Computed values

We ran LAK on r²SCAN geometries on an O atom (bonded to 1 In and 2 Ga; 2.44 Å from the defect) at interstitial H (charge +1; as a hydroxyl; nearest metals Ga at 2.3 Å, Ga at 2.5 Å, In at 3.2 Å, Ga at 3.4 Å and In at 3.5 Å) in a-InGaZnO₄ cooled at a rate of 270 × 10¹² K/s (remark: such values missed their lab check; a learned potential made the glass; includes a lasting rearrangement of the glass) and found that its ¹⁷O quadrupole coupling constant (C_Q) is 4.39 MHz.
When an O atom (bonded to 4 In at 2.12 to 2.25 Å) in amorphous In-Ga-Zn oxide (In:Ga:Zn = 2:1:2) (defect-free, quenched sample 1) is calculated with r²SCAN with semicore states (remark: such values missed their lab check; a learned potential made the glass), the ¹⁷O quadrupole coupling constant (C_Q) is 1.21 MHz.
When an O atom (bonded to 2 Ga and 2 Zn; 3.84 Å from the defect) at an O vacancy holding one H (charge +1; as H on metal; the missing O was bonded to 2 In, 1 Ga and 1 Zn; nearest metals In at 2.1 Å, In at 2.2 Å, Ga at 2.2 Å, Zn at 2.6 Å and Zn at 3.6 Å) in In-Ga-Zn oxide (amorphous, 1:3:2 metal atomic ratio) is calculated with LAK on r²SCAN geometries (remark: such values missed their lab check; a learned potential made the glass), the ¹⁷O quadrupole coupling constant (C_Q) is -2.73 MHz.
When an O atom (bonded to 4 In; 3.47 Å from the defect) at an O vacancy (charge 0; the missing O was bonded to 2 In and 1 Ga; nearest metals Ga at 1.6 Å, In at 1.9 Å, In at 2.6 Å, In at 3.5 Å and In at 3.7 Å) in amorphous In-Ga-Zn oxide (In:Ga:Zn = 3:1:1) is calculated with r²SCAN (remark: such values missed their lab check; a learned potential made the glass; it may ionize in a larger cell), the ¹⁷O quadrupole coupling constant (C_Q) is 2.55 MHz and the asymmetry parameter of the nuclear quadrupole interaction is 0.55.
When an O atom (neighbours Ga at 1.86 Å (which has 4 O), Ga at 1.89 Å (5 O), Ga at 1.98 Å (4 O); 2.69 Å from the defect) at interstitial H (charge -1; as H on metal; nearest metals Ga at 1.6 Å, Ga at 2.3 Å, Ga at 2.6 Å, Ga at 2.7 Å and Ga at 3.1 Å) in amorphous Ga₂O₃ is calculated with r²SCAN (remark: such values missed their lab check; a learned potential made the glass; usually not the lowest form at this charge; includes a lasting rearrangement of the glass), the ¹⁷O quadrupole coupling constant (C_Q) is 4.87 MHz and the asymmetry parameter of the nuclear quadrupole interaction is 0.67.
When an O atom (of a hydroxyl; neighbours In at 2.08 Å (which has 6 O), In at 2.18 Å (5 O), Zn at 2.27 Å (5 O); H at 1.010 Å; 1.01 Å from the defect) at interstitial H (charge +1; as a hydroxyl; nearest metals Zn at 2.5 Å, Zn at 2.5 Å, In at 2.5 Å, Ga at 2.8 Å and Ga at 2.8 Å) in In-Ga-Zn oxide (amorphous, 4:2:3 metal atomic ratio) is calculated with r²SCAN (remark: such values missed their lab check; a learned potential made the glass), the ¹⁷O quadrupole coupling constant (C_Q) is 4.68 MHz and the asymmetry parameter of the nuclear quadrupole interaction is 0.58.
We ran r²SCAN on an O atom (bonded to 2 Ga and 1 Zn; 3.46 Å from the defect) at interstitial H (charge -1; as H on metal; nearest metals Ga at 1.6 Å, Zn at 2.0 Å, Zn at 2.8 Å, Zn at 2.9 Å and Zn at 3.1 Å) in amorphous Ga-Zn oxide (Ga:Zn = 1:5) (remark: such values missed their lab check; a learned potential made the glass; usually not the lowest form at this charge; includes a lasting rearrangement of the glass) and found that its ¹⁷O quadrupole coupling constant (C_Q) is 5.40 MHz and its asymmetry parameter of the nuclear quadrupole interaction is 0.52.
We ran HSE06 on r²SCAN geometries on an O atom (bonded to 1 In and 2 Ga at 1.85 to 2.15 Å) in amorphous In-Ga-Zn oxide (In:Ga:Zn = 2:2:1) (defect-free, quenched sample 1) (remark: such values missed their lab check; a learned potential made the glass) and found that its ¹⁷O quadrupole coupling constant (C_Q) is 4.58 MHz.
We ran LAK on r²SCAN geometries on an O atom (bonded to 1 In, 1 Ga and 2 Zn; 3.35 Å from the defect) at interstitial H (charge +1; as a hydroxyl; nearest metals Ga at 2.4 Å, Zn at 2.4 Å, Zn at 2.6 Å, Ga at 3.2 Å and Zn at 3.4 Å) in In-Ga-Zn oxide (amorphous, 1:3:6 metal atomic ratio) (remark: such values missed their lab check; a learned potential made the glass) and found that its ¹⁷O quadrupole coupling constant (C_Q) is -1.70 MHz.
When an O atom (bonded to 2 Ga and 1 Zn; 3.73 Å from the defect) at interstitial H (charge +1; as a hydroxyl; nearest metals Zn at 2.6 Å, In at 2.6 Å, In at 2.8 Å, Zn at 2.8 Å and Ga at 3.0 Å) in amorphous In-Ga-Zn oxide (In:Ga:Zn = 1:1:2) is calculated with HSE06 on r²SCAN geometries (remark: such values missed their lab check; a learned potential made the glass), the ¹⁷O quadrupole coupling constant (C_Q) is 5.25 MHz.